{"compound": "layered hexagonal Al0.67Sc0.33N alloyed with B (16.7% of the cation sublattice), flat layers imposed", "system": "clamped to the wurtzite phase's (0001) plane at -1% biaxial strain, one quasi-random Al24Sc16B8N48 cell", "method": "PBEsol", "remark": "not checked against measurements", "energy relative to the wurtzite film [meV per formula unit]": 198.0}
{"compound": "layered hexagonal (held flat) ZnO", "system": "clamped to the wurtzite phase's (0001) plane at -3% biaxial strain", "method": "r²SCAN+rVV10", "remark": "not checked against measurements", "energy relative to the wurtzite film [meV per formula unit]": 469.0}
{"compound": "layered hexagonal GaN alloyed with B (16.7% of the cation sublattice), flat layers imposed", "system": "clamped to the wurtzite phase's (0001) plane at +1% biaxial strain, one quasi-random Ga40B8N48 cell", "method": "r2SCAN", "remark": "not checked against measurements", "energy relative to the wurtzite film [meV per formula unit]": 378.7}
{"compound": "layered hexagonal Al0.75Sc0.25N alloyed with Ga (8.33% of the cation sublattice), flat layers imposed", "system": "clamped to the wurtzite phase's (0001) plane at -2% biaxial strain, one quasi-random Al32Sc12Ga4N48 cell", "method": "r²SCAN+rVV10", "remark": "not checked against measurements", "energy relative to the wurtzite film [meV per formula unit]": 463.5}
{"compound": "layered hexagonal (held flat) Al0.75Sc0.25N with B on 8.33% of the cation sites", "system": "clamped to the wurtzite phase's (0001) plane at -2% biaxial strain, one quasi-random Al32Sc12B4N48 cell", "method": "PBEsol", "remark": "not checked against measurements", "energy relative to the wurtzite film [meV per formula unit]": 261.3}
{"compound": "layered hexagonal GaN alloyed with B (4.17% of the cation sublattice), flat layers imposed", "system": "clamped to the wurtzite phase's (0001) plane at -3% biaxial strain, one quasi-random Ga46B2N48 cell", "method": "PBEsol", "remark": "not checked against measurements", "energy relative to the wurtzite film [meV per formula unit]": 610.2}
{"compound": "layered hexagonal (held flat) GaN with Sc on 33.3% of the cation sites", "system": "clamped to the wurtzite phase's (0001) plane at +2% biaxial strain, one quasi-random Ga32Sc16N48 cell", "method": "PBEsol", "remark": "not checked against measurements", "energy relative to the wurtzite film [meV per formula unit]": 200.4}
{"compound": "layered hexagonal (held flat) GaN with La on 33.3% of the cation sites", "system": "clamped to the wurtzite phase's (0001) plane at +1% biaxial strain, one quasi-random Ga32La16N48 cell", "method": "PBEsol", "remark": "not checked against measurements", "energy relative to the wurtzite film [meV per formula unit]": 284.4}
{"compound": "layered hexagonal (held flat) GaN with Lu on 8.33% of the cation sites", "system": "clamped to the wurtzite phase's (0001) plane at +3% biaxial strain, one quasi-random Ga44Lu4N48 cell", "method": "r²SCAN+rVV10", "remark": "not checked against measurements", "energy relative to the wurtzite film [meV per formula unit]": 373.6}
{"compound": "layered hexagonal AlN alloyed with Sc (41.7% of the cation sublattice), flat layers imposed", "system": "clamped to the wurtzite phase's (0001) plane at +3% biaxial strain, one quasi-random Al28Sc20N48 cell", "method": "r²SCAN+rVV10", "remark": "not checked against measurements", "energy relative to the wurtzite film [meV per formula unit]": 29.6}
{"compound": "layered hexagonal GaN alloyed with Gd (8.33% of the cation sublattice), flat layers imposed", "system": "clamped to the wurtzite phase's (0001) plane at -1% biaxial strain, one quasi-random Ga44Gd4N48 cell", "method": "HSE06 on r²SCAN+rVV10 geometries", "remark": "not checked against measurements", "energy relative to the wurtzite film [meV per formula unit]": 550.6}
{"compound": "layered hexagonal AlN alloyed with La (16.7% of the cation sublattice), flat layers imposed", "system": "clamped to the wurtzite phase's (0001) plane at +1% biaxial strain, one quasi-random Al40La8N48 cell", "method": "r2SCAN", "remark": "not checked against measurements", "energy relative to the wurtzite film [meV per formula unit]": 399.6}